With PBEsol ΔSCF on r2SCAN+rVV10 geometries, we obtain for a surface Ir atom (bonded to 9 Ir, and to N of the adsorbate; 0.1 Å above the adsorbate-free surface's top heavy atom; one of 2 alike) beside the adsorbed product of the step Hf(NMe2)4 → Hf(NMe2)3* + NMe2* on adsorbate-free Ir(111) (coverage 0.98 × 10¹⁴ cm⁻²) (remark: its lab check passed, but had no case like this; the product may have lower forms) a core-level Ir 4f7/2 binding energy (from the Fermi level, calibrated to one measured line) of 60.55 eV and a core-level Ir 4f7/2 binding-energy shift (relative to the substrate's own line) of -0.26 eV. With transition-state theory on optB88-vdW//r2SCAN+rVV10, we obtain for the reaction O-[C2H6ClSi]* + HfCl4 → O-HfCl3* + [C2H6ClSi]Cl at a full inhibitor layer of dichlorodimethylsilane (bound by SiMe2Cl2 + H* → SiC2H6Cl* + HCl; 2.8 per nm²), less one molecule per cell, on amorphous SiO2 surface with an OH density of 4.1 nm⁻² (surface cell area 1.45 nm², p = 10 Pa) (remark: not checked against measurements; one patch of a glass that a learned potential made; the slab has a lower form; with estimated vibrations) a log10 of the net rate per site in s⁻¹, ignoring competing reactions (150 °C) of -14.4, a log10 of the net rate per site in s⁻¹, ignoring competing reactions (250 °C) of -11.8 and a log10 of the net rate per site in s⁻¹, ignoring competing reactions (350 °C) of -10.0. With r2SCAN on r2SCAN+rVV10 geometries, we obtain for a freestanding ZrO2 membrane with (101) faces and 8 cation layers, derived from the polar oIII polymorph (Pca2_1) (polar along c, each face carrying 1 NH in place of 1 O per 37 Å²) (remark: not checked against measurements; includes the effect of the field from its faces' net charge; it may have no barrier to the lower form; only metastable) an excess energy per surface area (mean of both faces, relative to the crystal and free NH3 and H2O at 0 K) of 2.360 J/m², an energy relative to the bulk monoclinic (P21/c) phase and free NH3 and H2O at 0 K of 732.8 meV per cation and an energy change from the bare film (per O replaced by NH, taking up NH3 and giving off H2O, negative if favorable) of 1.063 eV. Calculations on Ca5Hg3 (I4/mcm) (r2SCAN structure) with r2SCAN + spin-orbit coupling + Boltzmann transport with a constant mean free path (remark: the same calculation in r2SCAN missed its lab check) yield an apparent carrier density from the size of the mean Hall coefficient at 295 K of 1.61 ×10²² cm⁻³ and a Hall mobility at 295 K per nm of mean free path of 1.22 cm²/(V s).